- Bi2InSbS2Te4 (Pm, No. 6), 2D sheet, 3 ML: PBE+D3(BJ) mean nearest-neighbour distance 2.879 Å, out-of-plane distance between the outermost atoms 26.18 Å, average interlayer spacing 9.663 Å
- Si3C2Ge (Imm2), (100) surface, 8.0 Å film: GGA-PBEsol mean nearest-neighbour distance 1.949 Å, geometric slab thickness excluding atomic radii 7.917 Å, closest atom–atom distance 1.802 Å
- ZrO2, film, in (001) orientation,, t ≈ 14 Å, outermost O atoms replaced with Se: GGA-PBE mean nearest-neighbour distance 2.149 Å, out-of-plane distance between the outermost atoms 13.92 Å, substituent–host nearest-neighbor distance in the film 2.554 Å
- FeCo2Se4(001) (C2/m, No. 12), film thickness 16.1 Å: GGA-PBE mean nearest-neighbour distance 2.308 Å, geometric slab thickness excluding atomic radii 15.06 Å, closest atom–atom distance 2.205 Å